formula	system	theory	remark	length of the new N-Al bond in the product [Å]
amorphous AlOF	ligand transfer F* + Ga(NMe2)3 → NMe2* + GaF(NMe2)2, which hands NMe2 to a top Al atom (originally bonded to 4 F and 2 O), 1.39 nm² cell	r2SCAN+rVV10	one site of one small amorphous model; the starting site has a lower form	2.11